Calculated properties

formula, space group, case, method, average Bader charge of 3 Se atoms 3.0 Å from the defect center [e], average Bader charge of 3 Zn atoms 3.1 Å from the defect center [e], average Bader charge of 4 Zn atoms 4.2 Å from the defect center [e], average Bader charge of 3 Se atoms 5.0 Å from the defect center [e], average Bader charge of 3 Zn atoms 5.0 Å from the defect center [e]
zinc-blende ZnSe, F-43m, "Cl on Se's site next to a vacancy of Zn, charge -1", r²SCAN, -0.74, 0.86, 0.79, -0.80, 0.79